First-principles data

tetragonal WO3 (space group P-421m) by DFT (r2SCAN) → electron effective mass for density of states calculations 1.4 m0, NC (300 K) 4.3e+19 cm^-3, energy separation to the next conduction band 0.45 eV, effective hole mass 1.7 m0, valence band DOS mass 4.9 m0, NV (300 K) 2.7e+20 cm^-3